Calculated properties

Formula  Space group  Case  Functional  Remark  Result
HfO4Zr  Pc  cobalt at the hafnium position, polar orthorhombic phase, Hf and Zr in alternate (001) planes, charge -1, spin 2, about C1 symmetry, nucleus: Co with 6 O at 1.86 to 2.22 Å, part of the defect and with the most spin  HSE06 hybrid DFT  not checked against measurements  e²Qq/h (⁵⁹Co) 184 MHz; quadrupolar asymmetry parameter ηQ 0.17
3C-CSi  -  cobalt at the silicon position, 3C polytype, charge 0, spin 1/2, about Cs symmetry, nucleus: Co with 4 C at 1.93 to 1.94 Å, part of the defect and with the most spin  HSE06 hybrid DFT  not checked against measurements  e²Qq/h (⁵⁹Co) -101 MHz; quadrupolar asymmetry parameter ηQ 0.08
zinc-blende GaAs  F-43m  interstitial Co, charge +1, spin 1, about Td symmetry, nucleus: Co with 4 Ga at 2.57 Å and 6 As at 2.83 Å, part of the defect and with the most spin  HSE06 hybrid DFT  not checked against measurements  e²Qq/h (⁵⁹Co) 0.00 MHz
wurtzite AlN  P63mc  Co on Al's site, charge -2, spin 1, about C1 symmetry, nucleus: Co with 4 N at 2.06 to 2.14 Å, part of the defect and with the most spin  PBEsol on HSE06 geometries  not checked against measurements  e²Qq/h (⁵⁹Co) 42.9 MHz
anatase O2Ti  I4_1/amd  cobalt at the titanium position, charge 0, spin 1/2, about C2v symmetry, nucleus: Co with 6 O at 1.77 to 1.92 Å, part of the defect and with the most spin  HSE06 hybrid DFT  not checked against measurements; a lower, rearranged state exists  e²Qq/h (⁵⁹Co) -153 MHz; quadrupolar asymmetry parameter ηQ 0.37